DFT results

At the DFT-r2SCAN level, a neutral Rb vacancy in FrRb2TaTe4 [I-42m] (32-atom cell, from the pure elements) shows a formation energy of 3.1 eV.
According to DFT-PBEsol, substitutional W on the Zr site (W(Zr)) in Hf₃Zr₂CN₄ [C2/m, No. 12] (1 out of 6) has a density of states within about 0.4 eV of the Fermi level of 0.310 states/eV per atom.
According to DFT-PBEsol, a (11-20) slab of In₂Al₂NP₃ [P3m1, No. 156] (film 7.7 angstroms in thickness) has an ionization energy of 5.5 eV.
According to PET-OMat-S (machine-learned potential), the neutral Ge vacancy (V(Ge)) (site 1 of 2) in Y₂Ge [P31m, No. 157] (27-atom supercell, Y-rich conditions) has a formation energy of 1.0 eV.
According to PBEsol+U, a (1 0 0) slab of cesium monouranate [I4/mmm, No. 139] (film 10.9 angstroms in thickness) has an ionization energy of 3.6 eV.
According to DFT-PBEsol, Hf₂O [Pnnm, No. 58] has a density of states within about 0.4 eV of the Fermi level of 0.371 states/eV per atom.
According to DFT-HSE06, NiSn [P6₃/mmc, No. 194] has a density of states within about 0.2 eV of the Fermi level of 0.402 states/eV per atom and a mean Fermi velocity of 9.358 10⁵ m/s.
At the DFT-PBEsol level, MgPd₆Zn₅ [Cmmm, No. 65] shows a density of states within about 0.4 eV of the Fermi level of 0.250 states/eV per atom, a shear modulus (Hill average) of 59.16 GPa, a Young's modulus (Hill average) of 157.4 GPa, a Poisson's ratio (Hill average) of 0.331, a longitudinal speed of sound in a polycrystal of 4.880 km/s and a transverse speed of sound in a polycrystal of 2.454 km/s.
At the evGW0@r2SCAN level, a neutral O vacancy in SrB2MnO6 [R-3] (40-atom cell) shows a calculated widest gap near the Fermi level of 3.887 eV and a calculated gap between filled and empty levels of 3.887 eV.
According to DFT-HSE06, Ta3Nb5Co8 [Cm] has a calculated band gap of 0.0 eV.
According to DFT-r2SCAN, Ga₂PSb [I-42d, No. 122] has a calculated smallest direct gap of 1.232 eV.
At the DFT-HSE06 level, substitutional As on the N site (As(N)) (next to 2 Si and 2 Sn) in Sn₃GeSi₂N₈ [R3m, No. 160] (1 out of 16) shows a calculated widest gap near the Fermi level of 0.543 eV and a calculated gap between filled and empty levels of 0.543 eV.
According to PET-OMat-S (machine-learned potential), CrFe₅Al₄ [P4/mmm, No. 123] has a volume of 12 Å³/atom.
According to DFT-HSE06, Nb3W6Ta2Mo [Immm] has a formation energy of -0.1 eV/atom.
According to DFT-HSE06, a (1 0 1) slab of LaGa₆ [P4/nbm, No. 125] (film 7.1 angstroms in thickness) has a density of states within about 0.2 eV of the Fermi level of 0.306 states/eV per atom.
According to DFT-r2SCAN, Ti2Mo3Si3 [Ibam] has a volume of 15 Å³/atom.